First-principles data

rev-vdW-DF2 predicts that hcp Zn (P63/mmc) (+1.2% uniaxial strain along [11-20]) has a DOS near EF (about ±0.2 eV) of 0.204 states/eV per atom, a mean Fermi speed of 13.86 10⁵ m/s, a strain energy of 0.844 meV/atom and a uniaxial stress σ (positive in tension) of 1.494 GPa.
DFT-r2SCAN gives LaRh2Si2 (I4/mmm) a DOS near EF (about ±0.2 eV) of 0.476 states/eV per atom, a direction-averaged Drude plasma frequency of 4.099 eV, an unscreened plasma energy in the basal plane of 3.449 eV, a c-axis Drude plasma frequency of 5.159 eV, a direction-averaged ρλ of 15.51 10⁻¹⁶ Ω m² and a ρλ figure of merit for basal-plane transport of 19.51 10⁻¹⁶ Ω m².
r2SCAN+D3(BJ)-ATM+SOC predicts that ordered TiNb0.5Ta0.5N2 (Cmmm) (on the lattice of Ti2NbVN4) has a DOS near EF (about ±0.2 eV) of 0.386 states/eV per atom.
DFT-r2SCAN predicts that ZrNbSi2 (R-3m) has a DOS near EF (about ±0.2 eV) of 0.544 states/eV per atom, a mean Fermi speed of 3.968 10⁵ m/s, an arithmetic mean of the Voigt and Reuss shear moduli of 59.34 GPa, an isotropic Young's modulus in the Voigt–Reuss–Hill (VRH) scheme of 155.1 GPa, an elastic stiffness constant C11 of 211.6 GPa and an elastic stiffness constant C12 of 76.59 GPa.
DFT (LDA) gives rock-salt ScSb (Fm-3m) (-1% biaxial strain in the (110) plane) a DOS near EF (about ±0.2 eV) of 0.185 states/eV per atom and a mean Fermi speed of 6.854 10⁵ m/s.
DFT-r2SCAN predicts that alpha-elemental gallium (+0.5% uniaxial strain along [100]) has a DOS near EF (about ±0.2 eV) of 0.162 states/eV per atom, a mean Fermi speed of 8.194 10⁵ m/s, a direction-averaged Drude plasma frequency of 5.650 eV, a direction-averaged ρλ of 19.21 10⁻¹⁶ Ω m², a strain energy of 0.185 meV/atom and a uniaxial stress σ (positive in tension) of 0.295 GPa.
DFT-r2SCAN predicts that LaRh3B2 (P6/mmm) has a DOS near EF (about ±0.2 eV) of 0.471 states/eV per atom.
SCAN gives calcium digermanide (I4/mmm) a DOS near EF (about ±0.2 eV) of 0.465 states/eV per atom and a mean Fermi speed of 5.941 10⁵ m/s.
TPSS predicts that Zr2TiN (P6_3/mmc) has a DOS near EF (about ±0.2 eV) of 0.896 states/eV per atom.
WC gives RuIr (P-3m1) a DOS near EF (about ±0.2 eV) of 0.849 states/eV per atom and a mean Fermi speed of 5.392 10⁵ m/s.
DFT-PBE gives beta-lithium aluminide (Fd-3m) (+2% biaxial strain in the (001) plane, other dimensions held) a DOS near EF (about ±0.2 eV) of 0.183 states/eV per atom, a mean Fermi speed of 5.705 10⁵ m/s, a direction-averaged Drude plasma frequency of 3.051 eV, an unscreened plasma energy in the basal plane of 3.189 eV, a c-axis Drude plasma frequency of 2.756 eV and a direction-averaged ρλ of 32.52 10⁻¹⁶ Ω m².
revPBE predicts that bcc wolfram has a DOS near EF (about ±0.2 eV) of 0.443 states/eV per atom and a mean Fermi speed of 8.238 10⁵ m/s.
DFT-r2SCAN predicts that cobalt monoaluminide (P4/mmm) (on the lattice of TaAl) has a DOS near EF (about ±0.2 eV) of 0.371 states/eV per atom, a mean Fermi speed of 6.036 10⁵ m/s, a spin polarization P close to the Fermi level of -4.61 % and a largest atomic spin magnetic moment of 1.885 μB.
DFT-PBE predicts that Ti2VCN2 (I4mm) (on the lattice of Ti2HfCN2) has a DOS near EF (about ±0.2 eV) of 0.521 states/eV per atom.
DFT-r2SCAN gives WIr2Ag (P4/mmm) a DOS near EF (about ±0.2 eV) of 0.735 states/eV per atom, a mean Fermi speed of 5.530 10⁵ m/s, an arithmetic mean of the Voigt and Reuss shear moduli of 99.47 GPa, an isotropic Young's modulus in the Voigt–Reuss–Hill (VRH) scheme of 261.0 GPa, an elastic stiffness constant C11 of 432.2 GPa and an elastic stiffness constant C12 of 123.9 GPa.
WC predicts that D022 niobium trialuminide (I4/mmm) (+2% uniaxial strain along [110], other dimensions held) has a DOS near EF (about ±0.2 eV) of 0.135 states/eV per atom.
rVV10 gives C15 SrIr2 (-3% biaxial strain in the (001) plane) a DOS near EF (about ±0.2 eV) of 0.967 states/eV per atom.
DFT-PBEsol predicts that GaIn2 (Fm-3m) has a DOS near EF (about ±0.2 eV) of 0.518 states/eV per atom, a direction-averaged Drude plasma frequency of 8.606 eV and a direction-averaged ρλ of 8.303 10⁻¹⁶ Ω m².
DFT-r2SCAN gives AlB2-type ZrB2 (P6/mmm) (at 5 GPa) a DOS near EF (about ±0.2 eV) of 0.098 states/eV per atom.
r2SCAN+D3(BJ) predicts that ScC2 (P6/mmm) has a DOS near EF (about ±0.2 eV) of 0.322 states/eV per atom, a mean Fermi speed of 6.840 10⁵ m/s, a direction-averaged Drude plasma frequency of 7.354 eV, an unscreened plasma energy in the basal plane of 7.016 eV, a c-axis Drude plasma frequency of 7.987 eV and a direction-averaged ρλ of 7.057 10⁻¹⁶ Ω m².
PBE+SOC gives fluorite-type lanthanum dihydride a DOS near EF (about ±0.2 eV) of 0.319 states/eV per atom and a mean Fermi speed of 5.058 10⁵ m/s.
DFT-PBEsol gives fluorite-type CoSi2 (Fm-3m) (-3% uniaxial strain along [001], other dimensions held) a DOS near EF (about ±0.2 eV) of 0.328 states/eV per atom, a mean Fermi speed of 7.625 10⁵ m/s, a direction-averaged Drude plasma frequency of 6.597 eV, an unscreened plasma energy in the basal plane of 6.667 eV, a c-axis Drude plasma frequency of 6.454 eV and a direction-averaged ρλ of 9.014 10⁻¹⁶ Ω m². As measured, unstrained CoSi2 (Fm-3m) has a plasma energy of 5.8 eV (optical).
DFT-PBE gives fluorite-type AuGa2 (at 2.5 GPa) a DOS near EF (about ±0.2 eV) of 0.294 states/eV per atom and a mean Fermi speed of 11.29 10⁵ m/s.
optB88-vdW gives TiPdSi (P4/nmm) a DOS near EF (about ±0.2 eV) of 0.724 states/eV per atom.